We ran DFT (LDA) on VTiO$_4$ in I-4m2 (biaxial ε$_∥$ = -0.75%, (001) plane) and found that its strain normal to the (001) plane is 1.393 %.